We ran PBE0-D3(BJ)/SMD//B3LYP-D4 with no outer waters on the substitution of C3H3N2⁻ for H2O in aqueous [Au(H2O)4]³⁺ to form [Au(C3H4N2)(OH)(H2O)2]²⁺ (ligand, in any protonation state: imidazole) (remark: the same calculation in ωB97M-V/SMD missed its lab check; the method's mean absolute error on like measurements is 8.8 log units) and found that its log10 of the complex formation constant at 25 °C is 56.6.

When the complexation equilibrium [Ru(H2O)6]²⁺ + C2O4²⁻ ⇌ [Ru(C2O4)(H2O)4] + 2 H2O in water (ligand, in any protonation state: oxalate) is calculated with PBE0-D3(BJ)/SMD//B3LYP-D4 with 12 explicit outer waters (remark: the same calculation in ωB97M-V/SMD missed its lab check; the method's mean absolute error on like measurements is 2.2 log units; a structure keeps a stray imaginary mode), the log10 of the complex formation constant at 25 °C is 7.8.

We ran ωB97M-V/C-PCM//B3LYP-D4 with no outer waters on the complexation equilibrium [Ca(H2O)9]²⁺ + C4H4O6²⁻ ⇌ [Ca(C4H4O6)(H2O)5] + 4 H2O in water (ligand, in any protonation state: L-tartrate) (remark: the same calculation in ωB97M-V/SMD missed its lab check) and found that its log10 of the complex formation constant at 25 °C is 11.0.

We ran LC-ωPBE-D3(BJ)/SMD//B3LYP-D4 with no outer waters on the formation of [Cu(C3H3NS)(H2O)3]⁺ from [Cu(H2O)4]⁺ and C3H3NS in aqueous solution with release of H2O (ligand, in any protonation state: thiazole) (remark: the same calculation in ωB97M-V/SMD missed its lab check; the method's mean absolute error on like measurements is 8.8 log units) and found that its log10 of the complex formation constant at 25 °C is 4.4.

When the reaction of [Ir(NH3)5(H2O)]³⁺ with NH3 in water to yield [Ir(NH3)6]³⁺ and H2O is calculated with ωB97M-V/SMD//B3LYP-D4 with 12 explicit outer waters plus a DLPNO-CCSD(T) correction found without them (remark: the same calculation in ωB97M-V/SMD missed its lab check; the method's mean absolute error on like measurements is 2.3 log units), the log10 of the complex formation constant at 25 °C is 8.4.

We ran DLPNO-CCSD(T)/CBS//B3LYP-D4 plus ωB97M-V/SMD solvation with no outer waters on the reaction of [In(H2O)6]³⁺ with C5H5N in water to yield [In(C5H5N)(H2O)5]³⁺ and H2O (ligand, in any protonation state: pyridine) (remark: the same calculation in ωB97M-V/SMD missed its lab check; the method's mean absolute error on like measurements is 9.5 log units) and found that its log10 of the complex formation constant at 25 °C is 4.4.

We ran ωB97M-V/SMD//B3LYP-D4 with no outer waters on the ligand exchange reaction [Cu(H2O)6]²⁺ + C2H3N3 → [Cu(C2H3N3)(H2O)5]²⁺ + H2O in water (ligand, in any protonation state: 1,2,4-triazole) (remark: this method missed its lab check; the method's mean absolute error on like measurements is 8.1 log units) and found that its log10 of the complex formation constant at 25 °C is 3.5 and its standard molar Gibbs energy of reaction at 25 °C is -19.8 kJ/mol.

We ran LC-ωPBE-D3(BJ)/SMD//B3LYP-D4 with no outer waters on the aqueous equilibrium [Fe(C2H7NO)(H2O)5]³⁺ + C2H7NO ⇌ [Fe(C2H8NO)2(OH)2(H2O)2]³⁺ + H2O (ligand, in any protonation state: ethanolamine) (remark: the same calculation in ωB97M-V/SMD missed its lab check; the method's mean absolute error on like measurements is 8.8 log units) and found that its log10 of the complex formation constant at 25 °C is 9.4.

We ran r2SCAN-D4/SMD//B3LYP-D4 with no outer waters on the formation of [Au(NH3)2]⁺ from [Au(NH3)(H2O)]⁺ and NH3 in aqueous solution with release of H2O (remark: the same calculation in ωB97M-V/SMD missed its lab check; the method's mean absolute error on like measurements is 8.8 log units) and found that its log10 of the complex formation constant at 25 °C is 13.2.

We ran ωB97M-V/SMD//B3LYP-D4 with no outer waters on the solution equilibrium Br^- + [Fe(H2O)6]^3+ <=> [FeBr(H2O)5]^2+ + H2O with water as the solvent (remark: this method missed its lab check; the method's mean absolute error on like measurements is 8.1 log units) and found that its log10 of the complex formation constant at 25 °C is 10.9 and its standard molar Gibbs energy of reaction at 25 °C is -62.0 kJ/mol.

When the aqueous equilibrium [In(H2O)6]³⁺ + C2F3O2⁻ ⇌ [In(C2F3O2)(H2O)5]²⁺ + H2O (ligand, in any protonation state: trifluoroacetate) is calculated with ωB97M-V/SMD//B3LYP-D4 with no outer waters (remark: this method missed its lab check; the method's mean absolute error on like measurements is 8.1 log units), the log10 of the complex formation constant at 25 °C is 5.4 and the standard molar Gibbs energy of reaction at 25 °C is -30.9 kJ/mol.

We ran r2SCAN-D4/SMD//B3LYP-D4 with 12 explicit outer waters on the aqueous equilibrium [CoCl2(H2O)4] + Cl⁻ ⇌ [CoCl3(H2O)3]⁻ + H2O (remark: the same calculation in ωB97M-V/SMD missed its lab check; the method's mean absolute error on like measurements is 1.9 log units) and found that its log10 of the complex formation constant at 25 °C is -3.2.

When the binding of Cl⁻ to [ZrCl3(H2O)4]⁺ in water to give [ZrCl4(H2O)2] and 2 H2O is calculated with r2SCAN-D4/SMD//B3LYP-D4 with 12 explicit outer waters (remark: the same calculation in ωB97M-V/SMD missed its lab check; the method's mean absolute error on like measurements is 1.9 log units), the log10 of the complex formation constant at 25 °C is -5.0.

We ran ωB97M-V/SMD//B3LYP-D4 with no outer waters on the ligand exchange reaction [Mn(NH3)2(H2O)4]²⁺ + NH3 → [Mn(NH3)3(H2O)3]²⁺ + H2O in water (remark: this method missed its lab check; the method's mean absolute error on like measurements is 8.1 log units) and found that its log10 of the complex formation constant at 25 °C is 2.2 and its standard molar Gibbs energy of reaction at 25 °C is -12.7 kJ/mol.

We ran PBE0-D3(BJ)/SMD//B3LYP-D4 with 12 explicit outer waters on the reaction [TaF5(H2O)2] + F⁻ ⇌ [TaF6]⁻ + 2 H2O in aqueous solution (remark: the same calculation in ωB97M-V/SMD missed its lab check; the method's mean absolute error on like measurements is 2.2 log units) and found that its log10 of the complex formation constant at 25 °C is 6.4.

When [CrCl5(H2O)]²⁻(aq) + Cl⁻(aq) ⇌ [CrCl6]³⁻(aq) + H2O is calculated with r2SCAN-D4/SMD//B3LYP-D4 with no outer waters (remark: the same calculation in ωB97M-V/SMD missed its lab check; the method's mean absolute error on like measurements is 8.8 log units), the log10 of the complex formation constant at 25 °C is -4.6.